Simulation summary

Calculations on tetragonal Ti3Mo2Ni (P4/mmm) (on the lattice of Ti3Mo2Al) with HSE06 yield a theoretical band gap of 0.00 eV.

With HSE06, we obtain for Cu3In (I4/mmm) (on the lattice of Cu3Al) a theoretical band gap of 0.00 eV.

Experiment gives MgTe (phase not stated) a band gap of 3.49 eV. With DD-RSH-CAM, we obtain for orthorhombic MgTe (Pmmn) a theoretical band gap of 3.72 eV.

With r2SCAN, we obtain for monoclinic Co2NiSn3 (C2/m) (on the lattice of Co2NiAl3) a theoretical band gap of 0.00 eV.

Measurements on unstrained NbRh (L1_0, P4/mmm) find a band gap of 0 eV (a metal, no gap). Calculations on tetragonal NbRh (P4/mmm) (+0.8% biaxial strain in the (100) plane) with r2SCAN yield a theoretical band gap of 0.00 eV.

With AM05, we obtain for B3N2P (I-4m2) (+3% uniaxial strain along [100]) a theoretical band gap of 1.02 eV.

Calculations on tetragonal LaAuZn2Ge (I4mm) with AM05 yield a theoretical band gap of 0.00 eV.

With HSE06, we obtain for orthorhombic Hf4ON (Cmmm) a theoretical band gap of 0.00 eV.